Ge11Si3 [Cm, #8] | PET-OMAD-S (machine-learned potential) | θ_D from elastic constants: 351.1 K
Al4P3N [Amm2, #38] | MACE-MPA-0 (machine-learned potential) | θ_D from elastic constants: 535.5 K